When monoclinic F5 Li1 Na1 Sc1 (C2/c) is calculated with DFT-r2SCAN, the distance to the next valence band is 0.02 eV.
We ran r2SCAN+rVV10 on C6H18N4O7S2 (P-1) and found that its distance to the next valence band is 0.03 eV.
When tetragonal Ca2 Se1 Te1 (P4/mmm) is calculated with r2SCAN+rVV10, the distance to the next valence band is 0.00 eV.
We ran r2SCAN+rVV10 on monoclinic Ag2 Hg1 Se1 Si1 Te3 (Cm) and found that its distance to the next valence band is 0.16 eV.
We ran r2SCAN+U on CoInTeO6 (P312) and found that its distance to the next valence band is 0.10 eV.
When monoclinic Ba3 P4 Sn2 (P21/c) is calculated with r2SCAN+rVV10, the distance to the next valence band is 0.00 eV.
When monoclinic As2 In2 O1 Rb2 (C2/m) is calculated with r2SCAN+rVV10, the distance to the next valence band is 0.00 eV.
We ran r2SCAN+rVV10 on monoclinic Cl5 K1 Th1 (C2/c) and found that its distance to the next valence band is 0.00 eV.
We ran r2SCAN+rVV10 on C10H14O2 (Cc) and found that its distance to the next valence band is 0.00 eV.
When triclinic C10H10O4 (P-1) is calculated with r2SCAN+rVV10, the distance to the next valence band is 0.00 eV.
When tetragonal Ag1 F3 O1 Te1 (P42/n) is calculated with DFT-r2SCAN, the distance to the next valence band is 0.00 eV.
When rhombohedral Ag2 Cl6 Sn1 (R-3) is calculated with r2SCAN+rVV10, the distance to the next valence band is 0.00 eV.